Q: What does SevenNet-0 (machine-learned potential) give for a neutral La vacancy (site 2 of 3) in La3YO6 (space group P-6m2) (30-atom cell, from the pure elements)?
A: The defect formation energy is 9.57 eV.

Task: estimate the HSE06+D3(BJ) result for neutral He in an interstitial position in SbSI (space group C2/m) (36-atom supercell, referenced to the pure elements) (remark: doubtful: it includes the strain energy of another functional's geometry).
Answer: defect formation energy 0.34 eV

Task: estimate the DFT (PBEsol) result for neutral Li in an interstitial position in half-Heusler NbIrGe (24-atom supercell, referenced to the pure elements).
Answer: defect formation energy 0.09 eV

Q: What does DFT (PBEsol) give for a neutral vacant Ge site (next to 3 Hf and 6 Mo) in HfMoGe (space group P31m) (27-atom supercell, referenced to the pure elements)?
A: The defect formation energy is 3.17 eV.